DFT results

compound, space group, functional, calculated bandgap energy [eV]
CmI₃, R3̄, HSE, 3.76
NaBiCl₄, C2/c, r²SCAN+rVV10, 4.26
CsRb₂UCl₆, P2₁/c, HSE, 2.88
cubic antiperovskite K₃OI, -, r²SCAN+rVV10, 1.58
RbTlGeOSe₂, C2/m, HSE, 2.71
Cu₂NiPSe₄, P1, HSE, 0.44
Nb₂Ni₃Pt₄, C2/m, r²SCAN, 0.00
Mg₃PdIn₂, Cmmm, r²SCAN, 0.00
CuIrTaO₆, P4₂nm, r²SCAN, 0.30
TlNbF6, Fm-3m, r²SCAN, 4.61
FeAl4O7, Cmcm, HSE, 3.14
RbPdInF₆, C2, HSE, 3.59
NiV2Se5, Cmcm, HSE, 0.00
MnP₄O₁₂, P2₁, HSE, 2.69
SrHgAs2O7, P-1, HSE, 3.20
Sr₃Ti₂RuO₉, P3̄m1, HSE, 0.63
PaHI₂, R3m, HSE, 0.35
Mn₂GaN, P6₃/mmc, r²SCAN, 0.00
LaNiP, P6₃/mmc, HSE, 0.00
SrMnTeO₆, P312, HSE, 4.25
Sr₂PdTeO₆, C2/m, HSE, 3.22
BaSrLaBiO₆, P1̄, HSE, 3.51
Ti₂Ni₂GaBi, I4̄2d, r²SCAN, 0.54
RbPbSbO₄, P2₁/m, HSE, 4.21